At the r2SCAN+D3(BJ) level, monoclinic TaPtS2Se2 (P2/m, monoclinic) (at 4 GPa) shows an a of 5.482 Å, a b lattice parameter of 3.534 Å, a lattice constant c of 6.007 Å, a density ρ of 8.533 g cm⁻³, an average nearest-neighbor distance of 2.455 Å and a shortest center-to-vertex distance in the Se coordination polyhedron of 2.554 Å.
At the DFT-r2SCAN level, monoclinic CrAu5 (C2/m, monoclinic) shows an a of 5.057 Å, a b lattice parameter of 8.636 Å, a lattice constant c of 5.025 Å, a density ρ of 16.65 g cm⁻³, an average nearest-neighbor distance of 2.858 Å and a conventional unit-cell parameter β of 109.6 deg.
At the DFT-r2SCAN level, monoclinic LiAs3O8 (C2/m, monoclinic) (+3% biaxial strain parallel to (001)) shows an a of 8.133 Å, a b lattice parameter of 5.444 Å, a lattice constant c of 6.556 Å, a density ρ of 4.129 g cm⁻³, an average nearest-neighbor distance of 1.732 Å and a shortest center-to-vertex distance in the O coordination polyhedron of 1.624 Å.
According to DFT-r2SCAN, rhombohedral Ba2IrAu (R3m, rhombohedral) (-1.2% biaxial strain parallel to (0001)) has an a of 4.541 Å, a lattice constant c of 25.59 Å, a density ρ of 7.236 g cm⁻³, an average nearest-neighbor distance of 2.981 Å, a shortest center-to-vertex distance in the Au coordination polyhedron of 2.622 Å and a longest Au–neighbour distance in the first coordination sphere of 2.622 Å.